Computed values

compound, space group, case, theory, remark, isotropic hyperfine coupling constant of ¹⁷⁷Hf [MHz], axial hyperfine constant b of hafnium-177 with A∥ = a + 2b [MHz]
monoclinic HfO2, P21/c, "vacancy of O next to interstitial H, charge -2, spin 1/2, on the O site with 4 Hf at a mean 2.20 Å, about C1 symmetry, nucleus: Hf with 6 O at 2.09 to 2.27 Å, with the most spin", PBEsol on HSE06 geometries, "hardly checked against measurements for such a metal; the orbital term is left out, and may be large; the isotropic part lacks core polarization", -9.98, -5.17